Calculated properties

- ZrF4 + BH3 → ZrHF3 + BH2F (gas-phase ligand exchange): r2SCAN-D4//ωB97X-D3(BJ) (remark: not checked against measurements) molar reaction enthalpy ΔrH at T = 298 K 75.6 kJ mol⁻¹
- clean Si0.25Ge0.75(001)-2×1, band of the bend of SiH bonded to two Cl and Si (the higher in wavenumber of 2 such; one mode per cell) at the reacting site after the step SiH2Cl2(g) → SiHCl2* + H* (at the two atoms of one dimer (bare Si and bare Si)), 2.5 nm² cell: r2SCAN+rVV10 (remark: not checked against measurements; this method's intensities are noisy on Si and Ge, and weak ones by twofold or more; the product may have lower forms) absolute IR intensity A per cell (E-field perpendicular to the surface) 0.0 km/mol
- elementary step SiCl2I* → SiClI* + Cl* on the Ni-terminated (100) surface of δ-Ni2Si (axes b < a < c): rev-vdW-DF2 (remark: this method missed its lab check; a bond is so stretched that an adsorbate may be little more than its pieces) activation energy from the adsorbed reactant 0.32 eV
- diamond cubic Si (Fd-3m), Sn on Si's site next to a vacancy of Si, net spin 2 μB at charge 0 and 1 μB at charge -1: DFT-HSE06 (remark: it has rearranged away from the named sites; the spin is unsure) mass-weighted lattice relaxation ΔQ between the 0 and -1 charge states 0.81 amu^½ Å, maximum atomic displacement between charge states 0 and -1 0.05 angstrom
- gas-phase reaction AuCl(NH3) → AuCl + NH3: CCSD(T)//PBE0-D3(BJ) BDE_298 191.8 kJ mol⁻¹
- chlorine-terminated Si(001)-2×1 surface, in-plane strain +1.5% (positive = tensile), reaction Ge (second layer) + Si (top layer) → Ge (top layer) + Si (second layer) (direct exchange between the top two layers; the two bonded atoms swap places directly, with no adatom or vacancy to help), in-plane supercell area 2.44 nm²: rev-vdW-DF2//r2SCAN+rVV10 (remark: not checked against measurements) net energy change on reaction, ΔE 0.31 eV
- Ru (P6_3/mmc), step running along the [0001] direction on the (10-10) facet, single-height step modelled by the stepped (2-1-10) surface without reconstruction, terraces 4.0 Å across ending in two closely spaced planes, edge termination ranked second in stability by PBEsol, whose most undercoordinated atom is 5-coordinate Ru: LDA on rescaled PBEsol geometries (remark: the same calculation in r2SCAN+rVV10 missed its lab check) step energy per repeat unit along the edge 1338 meV, formation energy per unit length of step edge 317.2 meV/Å
- amorphous SiO2 surface with an OH density of 4.1 nm⁻², reaction O-H* + Ru(C6H6)(chd) → O-Ru(C6H6)(chd·H)* (Ru(C6H6)(chd) = (benzene)(1,3-cyclohexadiene)ruthenium) at a full inhibitor layer of acetic acid (bound by AcOH + OH* → C2H3O2* + H2O; 3.4 per nm²), surface cell area 1.45 nm², p = 10 Pa: transition-state theory on HSE06-D3(BJ)//r2SCAN+rVV10 (remark: not checked against measurements; a spectator ligand has slipped on or left its metal; one patch of a glass that a learned potential made; the product can fall back, so it assumes a further step that takes 1 s; the slab has a lower form; with estimated vibrations) lg(r_net / s⁻¹) per site, competing pathways excluded, T = 150 °C -27.5, lg(r_net / s⁻¹) per site, competing pathways excluded, T = 250 °C -23.5, lg(r_net / s⁻¹) per site, competing pathways excluded, T = 350 °C -22.1
- dissociative (e,2e) reaction of gas-phase NiPr leading to atomic H and rearranged (CH3)2CN⁺, parent molecule: isopropylnitrene: B2GP-PLYP-D3(BJ)//ωB97X-D3(BJ) (remark: not checked against measurements) thermodynamic energy threshold E_thr at 0 K 7.23 eV
- Al2O3 on the cation-terminated In0.5Ga0.5As(001) surface, O atom (bonded to 4 Al at 1.80 to 2.08 Å; 4.2 Å from the defect's centre; 4.2 Å into the amorphous Al2O3 from the interface) at an O vacancy (charge +2; 3.3 Å into the amorphous Al2O3 from the interface) in a stack: HSE06 ΔSCF (remark: atoms' shifts narrowly missed their lab check; one small model of the interface; the alloy is an ordered stand-in) O 1s core-level shift relative to the same atom in the defect-free structure 1.55 eV
- [Cu(CHN4)(H2O)4]⁺ cation in water, square pyramidal, doublet, ligand bound by 1 ring N; ligand, in any protonation state: tetrazolate: ωB97M-V/SMD//B3LYP-D4 with no outer waters HOMO energy -10.539 eV, LUMO energy (may be a diffuse state) -1.044 eV, Gibbs energy of solvation in a continuum solvent -368.2 kJ mol⁻¹, dipole moment in the center-of-mass frame 15.10 D
- one Ir atom on free-standing monolayer 1H-MoS2 with two S vacancies, one in each face and as close as they can be: r2SCAN+rVV10 (remark: this method missed its lab check) binding energy at the most stable site, relative to the free atom (positive = bound) 5.33 eV, saddle-point energy for permeation relative to the free atom -3.53 eV, energy at the most stable site relative to bulk Ir 2.25 eV, transition-state energy for passing through the sheet, relative to bulk Ir 4.05 eV, energy relative to an adatom on the pristine sheet at its deepest site -2.13 eV, energy of the penetration transition state referenced to the adatom on the pristine sheet -0.33 eV
- second intermediate in the aqueous cleavage of the Si-N bond of Si(OH)3-NH2 (a cluster model of silicon nitride) by acid hydrolysis with H3O⁺, 3 further explicit waters, etchant at 1 mol/L, associative path; at this point: adduct: ωB97M-V/SMD//B3LYP-D4 Wiberg bond index of the Si–N bond to the leaving group 0.42, central Si atomic charge (IAO) 1.87 e, IAO atomic charge on the departing N atom -0.77 e
- reactant complex of the gas-phase reaction Hf(CH3O)3Cp + Si(NH2)4 → Hf(CH3O)2(NH2)Cp + Si(NH2)3(OCH3), singlet; second reactant: a molecular model of an amino group; surface modeled: silicon nitride: r2SCAN-D4//ωB97X-D3(BJ) (remark: not checked against measurements) H − H(separated reactants) at 298 K -49.7 kJ mol⁻¹
- MoOBr4_ads on molybdenum (110): detailed balance with unit sticking on rev-vdW-DF2 (remark: this method missed its lab check on binding energies; some starts fell apart, so it may be short-lived) log10 of the rate constant for desorption in s⁻¹ at 200 °C -51.0, log10 of the rate constant for desorption in s⁻¹ at 300 °C -39.1, log10 of the rate constant for desorption in s⁻¹ at 400 °C -30.7
- hexafluorobutadiene adsorbed on TiN(111), with a full layer of O in the places of the next N, coverage 1.08 per nm², intact: rev-vdW-DF2 (remark: not checked against measurements; an idealized termination) adsorption energy, defined as E(adsorbate/surface) − E(surface) − E(free adsorbate) -0.39 eV